First-principles data

| Crystal | Symmetry | System | Theory | Remark | Result |
|---|---|---|---|---|---|
| Fe dissolved interstitially in a-SiCN:H with 39% H | - | in the 0 charge state, mean over the most stable site of each cell | DD-PBE0 on r2SCAN geometries | not checked against measurements; the glass is a bond-switching model | solution energy (against a free Fe atom) -1.97 eV |
| PtAl₂ | Fm3̄m | nitrogen interstitial, preferred site, N chemical potential from N₂(g) | PBEsol on rescaled r2SCAN geometries | not checked against measurements; the lowest interstitial has a host atom off its site, which may take a high barrier to reach; in the undisturbed crystal it would dissolve less, bind to vacancies much more strongly and perhaps move faster | solution energy (without zero-point energy) 0.23 eV; solution energy (with zero-point energy from r2SCAN) 0.24 eV |
| RhAl | Pm3̄m | manganese-for-aluminum substitution, rich limits from the elemental reference phases or the onset of spontaneous vacancy formation, neglecting secondary compound phases | optB86b-vdW on r2SCAN geometries | not checked against measurements | solution energy (Rh-rich, Mn from bulk Mn) -0.63 eV; solution energy (Al-rich, Mn from bulk Mn) 1.10 eV |
| Ir_i in Si-rich a-SiN:H with 13 at.% H | - | total charge -1, EF halfway between the band edges, sample mean over cells with the metal at each cell's lowest-energy site | r2SCAN+rVV10 on r2SCAN geometries | not checked against measurements; the glass is a bond-switching model | solution energy (against bulk Ir) 0.04 eV; solution energy (against a free Ir atom) -7.53 eV |
| an extra Ir atom in borophosphosilicate glass with three B and two P to 14 Si | - | charge +2, Fermi level at mid-gap, mean over cells' lowest sites | r2SCAN+rVV10 on r2SCAN geometries | not checked against measurements; the glass is a bond-switching model | solution energy (against bulk Ir) 6.98 eV; solution energy (against a free Ir atom) -0.59 eV |
| TiB₂ | P6/mmm | chromium-for-titanium substitution | r²SCAN | not checked against measurements; may not be converged with the cell's size | solution energy (against bulk Cr and bulk Ti) 2.81 eV |
| an extra Ir atom in amorphous Si4O5N2 | - | charge +1, Fermi level at mid-gap, mean over cells' lowest sites | DD-PBE0 on r2SCAN geometries | not checked against measurements; a learned potential made the glass | solution energy (against a free Ir atom) -2.91 eV |
| Ni2Si | Pnma | Bi on Si's site, rich limits set by the pure elements or spontaneous vacancies, ignoring other compounds | optB86b-vdW on r2SCAN geometries | not checked against measurements | solution energy (Ni-rich, Bi from bulk Bi) 1.92 eV; solution energy (Si-rich, Bi from bulk Bi) 3.53 eV |
| indium interstitial in amorphous La₂O₃ | - | total charge +1, EF halfway between the band edges, sample mean over cells with the metal at each cell's lowest-energy site | HSE06 on r2SCAN geometries | not checked against measurements; a learned potential made the glass; the glass settled further in some cells; this method may prefer other sites | solution energy (against a free In atom) -2.65 eV |
| amorphous-phase Al₂O₃ | - | one triplet O2 molecule, lowest-energy site in one cell, centered 1.65 Å from the nearest atom of the pristine glass, shortest contact O–Al 2.55 Å | rev-vdW-DF2 on r2SCAN+rVV10 geometries | not checked against measurements; a learned potential made the glass; bonds of the glass change; the search can miss sites where the gas takes an electron or reacts | solution energy (from the free gas, negative if bound) 0.75 eV |
| TiAlN₂ | I4₁/amd | antimony-for-aluminum substitution, ordered alloy | r²SCAN | not checked against measurements | solution energy (against bulk Sb and bulk Al) 7.67 eV |
| Ir dissolved interstitially in a-SiCN:H with 21% H | - | total charge -1, EF halfway between the band edges, sample mean over cells with the metal at each cell's lowest-energy site | HSE06 on r2SCAN geometries | not checked against measurements; the glass is a bond-switching model; the guest binds to a flaw of the glass in some cells; the glass settled further in some cells | solution energy (against a free Ir atom) -6.14 eV |
| titanium interstitial in amorphous La₂O₃ | - | total charge +4, EF halfway between the band edges, sample mean over cells with the metal at each cell's lowest-energy site | HSE06 on r2SCAN geometries | not checked against measurements; a learned potential made the glass; the glass settled further in some cells; this method may prefer other sites | solution energy (against a free Ti atom) -10.54 eV |
| Ru₂Al₃ | I4/mmm | germanium-for-aluminum substitution, most favorable crystallographically distinct site, rich conditions limited only by the pure elements or spontaneous vacancies, no other intermetallics or compounds included | optB86b-vdW on r2SCAN geometries | not checked against measurements | solution energy (Ru-rich, Ge from bulk Ge) -0.61 eV; solution energy (Al-rich, Ge from bulk Ge) 0.50 eV |
| an extra Ni atom in amorphous ZnSnO3 | - | charge +3, Fermi level at mid-gap, mean over cells' lowest sites | HSE06 on r2SCAN geometries | not checked against measurements; a learned potential made the glass; charge or spin leaves the guest in some cells | solution energy (against a free Ni atom) -5.13 eV |
| HfC | Fm3̄m | aluminum-for-hafnium substitution | optB86b-vdW on r2SCAN geometries | not checked against measurements | solution energy (against bulk Al and bulk Hf) 3.96 eV |
| tin interstitial in amorphous La₂O₃ | - | total charge +1, EF halfway between the band edges, sample mean over cells with the metal at each cell's lowest-energy site | HSE06 on r2SCAN geometries | not checked against measurements; a learned potential made the glass; charge or spin leaves the guest in some cells; the glass settled further in some cells; this method may prefer other sites | solution energy (against a free Sn atom) -2.41 eV |
| Ta₂C | P3̄m1 | potassium-for-tantalum substitution | optB86b-vdW on r2SCAN geometries | not checked against measurements | solution energy (against bulk K and bulk Ta) 7.37 eV |
| NbN | P6̄m2 | tin-for-nitrogen substitution | RPBE on r2SCAN geometries | not checked against measurements | solution energy (against bulk Sn and N2) 10.32 eV |
| Ti dissolved interstitially in a-SiCN:H with 21% H | - | total charge +1, EF halfway between the band edges, sample mean over cells with the metal at each cell's lowest-energy site | PBEsol on r2SCAN geometries | not checked against measurements; the glass is a bond-switching model; the guest binds to a flaw of the glass in some cells | solution energy (against bulk Ti) -1.30 eV; solution energy (against a free Ti atom) -7.12 eV |
| RuAl | Pm3̄m | iodine interstitial, lowest-energy site, I kicks out Al and occupies its site, I coordinated by 8 Ru and 5 Al, host Al displaced off-lattice, I referenced to HI with H₂ as by-product | r²SCAN | not checked against measurements; the lowest interstitial has a host atom off its site, which may take a high barrier to reach; the small cell strains the interstitial, raising its energy | solution energy (without zero-point energy) 8.42 eV; solution energy (with zero-point energy) 8.44 eV |
| Nb₂N | P3̄1m | zinc interstitial | optB86b-vdW on r2SCAN geometries | not checked against measurements; it pushes an atom of N off its site | solution energy (against bulk Zn) 4.57 eV |
| Ti₂N | P4₂/mnm | iodine interstitial, most stable site, I next to 8 Ti and 3 N, host Ti/N displaced off the lattice sites, I taken from HI with release of H2 | PBEsol on rescaled r2SCAN geometries | not checked against measurements; the lowest interstitial has a host atom off its site, which may take a high barrier to reach; in the undisturbed crystal it would dissolve less, bind to vacancies more strongly and perhaps move faster; the small cell strains the interstitial, raising its energy | solution energy (without zero-point energy) 6.35 eV; solution energy (with zero-point energy from r2SCAN) 6.38 eV |
| ScAl | Pm3̄m | iron-for-aluminum substitution, rich limits from the elemental reference phases or the onset of spontaneous vacancy formation, neglecting secondary compound phases | optB86b-vdW on r2SCAN geometries | not checked against measurements | solution energy (Sc-rich, Fe from bulk Fe) -0.47 eV; solution energy (Al-rich, Fe from bulk Fe) 0.48 eV |
| boron interstitial in amorphous W₃₆Si₁₄N₅₀ | - | largest-void insertion with ionic relaxation, mean of the per-site values | r²SCAN | not checked against measurements; a learned potential made the glass; the glass settled further at some sites | solution energy (against bulk B) -0.64 eV |
| silicon-rich hydrogenated amorphous silicon nitride (SiN:H) with 13% H (modelled as Si52N56H16) | - | one triplet O2 molecule, at one cell's lowest site, centred 2.46 Å from the nearest atom of the undisturbed glass, closest contact O to H 2.47 Å | r2SCAN on r2SCAN+rVV10 geometries | not checked against measurements; the glass is a bond-switching model; the search can miss sites where the gas takes an electron or reacts | solution energy (from the free gas, negative if bound) 0.11 eV |
| Nb₄N₃ | I4/mmm | B bound to the N vacancy, most stable of the inequivalent N sites, B next to 6 Nb, N vacancy formation counted, references α-rhombohedral B and pure N | PBEsol on rescaled r2SCAN geometries | not checked against measurements; a site further from the vacancy may bind it more | solution energy (without zero-point energy) 1.78 eV |
| nickel interstitial in amorphous Al₃O₃N | - | in the 0 charge state, mean over the most stable site of each cell | r²SCAN | not checked against measurements; a learned potential made the glass | solution energy (against bulk Ni) 2.11 eV; solution energy (against a free Ni atom) -2.49 eV |
| iridium interstitial in amorphous Al₂SiO₅ | - | total charge +2, EF halfway between the band edges, sample mean over cells with the metal at each cell's lowest-energy site | PBEsol on r2SCAN geometries | not checked against measurements; a learned potential made the glass | solution energy (against bulk Ir) 5.40 eV; solution energy (against a free Ir atom) -2.98 eV |
| an extra Rh atom in amorphous ZrSiO4 | - | charge +3, Fermi level at mid-gap, mean over cells' lowest sites | DD-PBE0 on r2SCAN geometries | not checked against measurements; a learned potential made the glass | solution energy (against a free Rh atom) -2.07 eV |
| zirconium interstitial in amorphous HfO₂ | - | total charge +3, EF halfway between the band edges, sample mean over cells with the metal at each cell's lowest-energy site | r2SCAN+rVV10 on r2SCAN geometries | not checked against measurements; a learned potential made the glass; charge or spin leaves the guest in some cells | solution energy (against bulk Zr) -3.19 eV; solution energy (against a free Zr atom) -9.15 eV |
| TiC | Fm-3m | Sb on Ti's site, rich limits set by the pure elements or spontaneous vacancies, ignoring other compounds | RPBE on r2SCAN geometries | not checked against measurements | solution energy (Ti-rich, Sb from bulk Sb) 5.58 eV; solution energy (C-rich, Sb from bulk Sb) 5.08 eV |